{"compound": "calcium indium arsenide (Ca3In2As4)", "space_group": "No. 12", "method": "r²SCAN", "me* [mₑ]": 0.32}
{"compound": "delafossite CuAlO2", "space_group": "R-3m", "system": "(11-20) surface, 8.5 Å film", "method": "HSE", "calculated lowest direct band-gap energy E_dir [eV]": 3.059}
{"compound": "Nb2CN", "space_group": "No. 44", "system": "(100) surface, 7.4 Å slab", "method": "r²SCAN", "workfunction [eV]": 4.05}
{"compound": "CaWO4", "space_group": "C2/c", "system": "Co substituting for W, 1 in 4", "method": "r²SCAN", "M_tot per cell [μ_B]": 3, "maximum local spin moment [μ_B]": 1.666}
{"compound": "SnC5Si2", "space_group": "No. 82", "method": "SevenNet-0 (machine-learned potential)", "E_form [eV per atom]": 0.46}
{"compound": "potassium manganese chloride (KMnCl3)", "space_group": "No. 127", "method": "PET-OMat-S (machine-learned potential)", "remark": "not the ground state", "elastic modulus C44 [GPa]": 15.69, "Poisson's ratio (Hill)": 0.304, "longitudinal sound velocity vl (polycrystalline) [km/s]": 4.437, "polycrystalline transverse sound velocity [km/s]": 2.352, "Debye temperature from elastic constants [K]": 266.1}
{"compound": "intermetallic Sr2In3Bi2", "space_group": "No. 12", "system": "(100) surface, 11.2 Å slab", "method": "rVV10", "calculated bandgap energy [eV]": 0.00}
{"compound": "intermetallic CrCu8", "space_group": "No. 139", "system": "(001) surface, 3.6 Å slab", "method": "HSEsol", "net magnetization [Bohr magnetons per atom]": 0.51}